Simulation summary

Task: estimate the MACE-MPA-0 (machine-learned potential) result for a neutral N interstitial defect in CuAg$_{2}$ in #123 (Ag-rich limit, 24-atom supercell).
Answer: formation enthalpy 1.84 eV